We ran PET-OMAD-S (machine-learned potential) on Ga₂NP [Pmn2₁, #31] and found that its Debye temperature from elastic constants is 453.5 K.
When CsRbLiSb [P21/m] is calculated with AM05, the Debye temperature from elastic constants is 130.3 K.
When PtCu2Al [P4/mmm] is calculated with DFT (PBEsol), the Debye temperature from elastic constants is 343.3 K.
When WRh₂Al [P4/mmm, #123] is calculated with hybrid DFT (HSE06), the Debye temperature from elastic constants is 495.1 K.
When PuGe [Pnma] is calculated with MACE-MPA-0 (machine-learned potential) (remark: doubtful: it relaxed to a cell whose proportions differ from the given one's by over 8%), the Debye temperature from elastic constants is 169.6 K.
When NbRu4Al3 [Cmmm] is calculated with DFT (PBEsol), the Debye temperature from elastic constants is 506.8 K.
We ran DFT (r2SCAN) on RbSbTe₂ [R3m, #160] and found that its Debye temperature from elastic constants is 172.0 K.
We ran DFT (PBEsol) on Cu₂SiTe₃ [Imm2, #44] and found that its Debye temperature from elastic constants is 239.6 K.
We ran DFT (PBEsol) on CdB₂O₄ (cadmium metaborate) [I4/m, #87] and found that its Debye temperature from elastic constants is 462.6 K.
When Sc₆O₆SeS₂ [P-31m, #162] is calculated with DFT (r2SCAN), the Debye temperature from elastic constants is 605.0 K.
When MnNi₂Ga₃ [P4/mmm, #123] (with the lattice vectors of MnNi₂Al₃) is calculated with DFT (PBEsol), the Debye temperature from elastic constants is 372.6 K.
We ran SevenNet-l3i5+D3(BJ) (machine-learned potential) on InAl₅NAs₅ [Pmm2, #25] and found that its Debye temperature from elastic constants is 316.3 K.
We ran rev-vdW-DF2 on AuS (gold monosulfide) [P2₁/c, #14] and found that its Debye temperature from elastic constants is 175.0 K.
We ran PET-OMat-S (machine-learned potential) on Pd₂CuPb [Pmmn, #59] and found that its Debye temperature from elastic constants is 163.6 K.
We ran DFT (r2SCAN) on TiMoGe₂Si₂ [F222, #22] and found that its Debye temperature from elastic constants is 552.1 K.
We ran DFT (PBEsol) on MgLa2SiO6 [R-3] (remark: doubtful: two programs disagree under PBEsol) and found that its Debye temperature from elastic constants is 495.4 K.
When CrNi₂ [Pnma, #62] is calculated with DFT (PBEsol), the Debye temperature from elastic constants is 512.2 K.
When InGa₄As₃Sb₂ [Imm2, #44] is calculated with MACE-MPA-0 (machine-learned potential), the Debye temperature from elastic constants is 242.6 K.
We ran MACE-MPA-0 (machine-learned potential) on Ag₅Pd₅Sn₂ [Pmm2, #25] (Pmm2 site ordering, fraction of unlike pairs = 58%) and found that its Debye temperature from elastic constants is 222.4 K.
We ran PET-OMat-S (machine-learned potential) on CrFe₂Ru [P4mm, #99] (remark: not the ground state) and found that its Debye temperature from elastic constants is 425.5 K.
We ran DFT (r2SCAN) on Zr₃Pt₄As₄ [I-42m, #121] and found that its Debye temperature from elastic constants is 255.8 K.
We ran DFT (PBEsol) on Nb₃B₄ [Immm, #71] and found that its Debye temperature from elastic constants is 818.5 K.
We ran PET-OMAD-S (machine-learned potential) on ZrAuSn [P-6m2, #187] and found that its Debye temperature from elastic constants is 252.6 K.
We ran DFT (r2SCAN) on Ti₂MoGe₆ [C222, #21] and found that its Debye temperature from elastic constants is 508.5 K.
When IrSi [P63/mmc] is calculated with DFT (r2SCAN), the Debye temperature from elastic constants is 361.3 K.
When Rb₂InH₅ [P4/mmm, #123] is calculated with DFT (LDA), the Debye temperature from elastic constants is 248.1 K.
When LaIrH₆ [R-3m, #166] is calculated with DFT (PBEsol), the Debye temperature from elastic constants is 397.2 K.
When Sc₅AsO₄ [Immm, #71] is calculated with DFT (PBEsol), the Debye temperature from elastic constants is 571.6 K.
We ran DFT (r2SCAN) on Fe₂CrMn [Fm-3m, #225] (remark: doubtful) and found that its Debye temperature from elastic constants is 309.7 K.
When PbZnOTe [P6₃mc, #186] is calculated with DFT (PBEsol), the Debye temperature from elastic constants is 200.3 K.
We ran DFT (PBEsol) on CsRbSrH₄ [Cmcm, #63] (with the lattice vectors of CsRbCaH₄) and found that its Debye temperature from elastic constants is 226.5 K.
We ran DFT (PBEsol) on Li7Sn [P-1] (on the lattice of Li7Al) and found that its Debye temperature from elastic constants is 293.3 K.